First-principles data

With HSE06, we obtain for an Os substitutional on Zr in baddeleyite (ZrO₂) (charge -3, spin 1/2, about C1 symmetry, nucleus: O with 2 Zr at 2.03 to 2.18 Å and 1 Os at 2.09 Å, 2.09 Å from the atom with the most spin) (remark: this charge is never the stable one) a ¹⁷O HFC principal value A_ii (lowest in magnitude) of -0.25 MHz, a ¹⁷O principal hyperfine coupling constant (middle by magnitude) of 2.63 MHz, a principal component of A(¹⁷O) with the largest absolute value of 3.94 MHz and a core contribution to the ¹⁷O Fermi contact term of 0.41 MHz. Calculations on the Hf–vacancy complex (Hf_Ga–V_Ga) in beta-Ga₂O₃ (charge 0, spin 1, on the Ga site with 4 O at a mean 1.84 Å and the Ga site with 4 O at a mean 1.84 Å, about C2h symmetry, nucleus: O with 2 Ga at 1.98 to 1.99 Å, with the most spin, mean of 2 alike) with HSE06 yield a ¹⁷O HFC principal value A_ii (lowest in magnitude) of 44.4 MHz, a ¹⁷O principal hyperfine coupling constant (middle by magnitude) of 45.6 MHz, a principal component of A(¹⁷O) with the largest absolute value of -159 MHz and a core contribution to the ¹⁷O Fermi contact term of 58.2 MHz.